Computed values

Q: What does DFT-r2SCAN give for GaCrO3 (0001) (space group R-3, rhombohedral)?
A: The ionisation energy is 5.3 eV.

Q: What does DFT-r2SCAN give for Ho3CuSnS7 (10-10) (space group P63, hexagonal)?
A: The adsorption energy of intact H2 (r²SCAN) is -0.25 eV.

Q: What does DFT-r2SCAN give for HfZr5N3 (space group C2/m)?
A: The mean atomic volume is 16 Å3/atom.

Task: estimate the DFT-r2SCAN result for LuSnF7 (space group P21/c, monoclinic).
Answer: formation energy -3.5 eV per atom

Q: What does DFT-r2SCAN give for a dilute Tl solute in Mn3FeSi4 (space group R3)?
A: The dissolution energy of thallium is 3.48 eV, the solution energy of Tl referenced to its chemical potential at saturation is 3.48 eV and the misfit volume of Tl is 14.5 Å^3.

Task: estimate the DFT-r2SCAN result for the (001) surface of RuSi15C16 (space group Cm).
Answer: surface energy 2.4 J m⁻²

Q: What does DFT-r2SCAN give for the (111) surface of Sr2CaWO6 (space group P21/c)?
A: The surface energy is 1.2 J m⁻².

Q: What does DFT-r2SCAN give for Nd4NiGa18 (space group I4/mmm, tetragonal)?
A: The mean atomic volume is 19 Å3/atom.

Task: estimate the DD-RSH-CAM with spin-orbit coupling result for Cd2TeSe (space group I-42d).
Answer: theoretical DD-RSH-CAM minimum direct gap minus fundamental gap 0.00 eV

Q: What does DFT-PBEsol give for Sc8Te (space group I4/mmm, tetragonal) (face: (1 1 0))?
A: The surface energy γ of the (110) face with its energetically favored termination is 0.85 J m⁻² and the work function Φ of the (110) surface (lowest-energy termination) is 3.05 eV.

Q: What does DFT-r2SCAN give for Co8Ni23Os (space group P4/mmm, tetragonal)?
A: The mean atomic volume is 11 Å3/atom.

Q: What does vdW-DF3-opt2 give for Ca4S3 (space group R-3m, rhombohedral)?
A: The mean atomic volume is 25 Å3/atom.

Task: estimate the r2SCAN+rVV10 result for Ti3Ge (space group I-4, tetragonal).
Answer: mean atomic volume 17 Å3/atom

Task: estimate the DFT-r2SCAN result for mu-Nb7Ni6 (0001) (remark: on the Nb side of (0001), next to Nb).
Answer: H2O dissociation barrier relative to the adsorbed molecule at the r2SCAN level 0.38 eV, adsorption energy ΔE_ads of H2O dissociated into neighboring fragments, calculated with r2SCAN -2.69 eV and r²SCAN transition state energy for dissociative chemisorption of H2O -0.556 eV

Q: What does RPBE give for ScHf4N4 (space group I4/m, tetragonal)?
A: The hydrogen adsorption energy calculated with the RPBE functional is -0.294 eV.

Q: What does r2SCAN+DMFT at 600 K with a fixed double counting, paramagnetic give for Fe4Pt5Zn (space group P4/mmm, tetragonal) (double counting: fixed, kelvin: 600)?
A: The paramagnetic DMFT band gap is 0.0 eV.

Task: estimate the DFT (LDA) result for Ta2CTe2 (0001) (space group P-3m1, trigonal).
Answer: surface energy 0.1 J m⁻²

Task: estimate the the study of doping limits (r2SCAN+rVV10, against HSE06's band edges) result for CdZn2Te3 (space group Cc, monoclinic).
Answer: depth of the n-type pinning level below the bottom of the conduction band 0.24 eV, p-type Fermi level limit above Ev -0.49 eV and minimum of the electron and hole doping limits -0.49 eV

Q: What does G0W0@r2SCAN give for MgTeO4 (space group P21/c, monoclinic)?
A: The quasi-particle gap from single-shot GW is 4.19 eV.

Task: estimate the DFT-HSE06 result for Ca4Te3S (space group P4/mmm, tetragonal).
Answer: theoretical electronic band gap 2.3 eV

Q: What does DFT-PBEsol give for ScGe2 (space group Cmcm, orthorhombic)?
A: The rigidity modulus is 64 GPa and the Young's modulus of elasticity is 155 GPa.

Q: What does the study of a defect (r2SCAN+rVV10, against HSE06's band edges) give for Cd at an interstitial site in As4S3 (space group Pnma, orthorhombic)?
A: The defect formation energy at mid-gap under the most favorable growth conditions is 2.05 eV and the interstitial formation energy at mid-gap (elemental reference) is 0.80 eV.

Q: What does DFT-r2SCAN give for PbMg7Sc16O32 (space group P-43m)?
A: The Debye average elastic wave velocity (vm) is 4.77 km/s, the longitudinal sound velocity along the fastest direction is 8.27 km/s, the minimum acoustic velocity v_min over all propagation directions is 3.77 km/s, the acoustic impedance Z (polycrystal) is 31.1 MRayl and the Cahill's glass limit of the phonon thermal conductivity at 300 K is 1.33 W/mK.

Q: What does DFT-r2SCAN give for B at an interstitial site in AlGe (space group P-1, triclinic)?
A: The ΔV_rel(B_i) is 6.7 Å^3 and the difference in total cell magnetic moment (with minus without one interstitial B atom) is 0.00 Bohr magnetons.

Q: What does DFT-r2SCAN give for YAsTe (space group Pnma, orthorhombic) (spin-paired calculation)?
A: The mean atomic volume is 25 Å3/atom.

Task: estimate the SCAN result for YSc3O6 (space group P21/m, monoclinic).
Answer: theoretical density 4.64 g/cc

Task: estimate the r2SCAN+U result for MnP4O11 (space group P-1) (remark: the magnetic order is undecided).
Answer: maximum local magnetic moment 4.27 Bohr magnetons, saturation magnetic polarisation Js 0.00 T and lowest energy among non-FM spin configurations, referenced to FM 0.0 meV per magnetic atom

Task: estimate the DFT-r2SCAN result for Rh18B11 (space group P1).
Answer: theoretical density 10.29 g/cc, energy relative to competing phases 31 meV atom⁻¹, atomisation energy per atom 6.05 eV per atom and total DOS at the Fermi energy 0.67 per eV per atom

Q: What does DFT-r2SCAN give for AgZn2GaO4 (space group Pmn21, orthorhombic)?
A: The magnetic moment per atom is 0.0 μB/atom.

Task: estimate the DFT-r2SCAN result for CaZnSn (space group P63/mmc, hexagonal).
Answer: theoretical density 4.96 g/cc, energy relative to competing phases 24 meV atom⁻¹, atomisation energy per atom 2.82 eV per atom and total DOS at the Fermi energy 0.09 per eV per atom

Task: estimate the DFT-r2SCAN result for P at an interstitial site in MgCdO2 (space group R-3m, rhombohedral).
Answer: binding energy of an extra phosphorus atom to the host lattice -5.34 eV, ΔV_rel(P_i) 29.3 Å^3 and difference in total cell magnetic moment (with minus without one interstitial P atom) 1 Bohr magnetons

Q: What does r2SCANh give for Be7Sn9As16 (space group I-4, tetragonal)?
A: The theoretical density is 5.26 g/cc.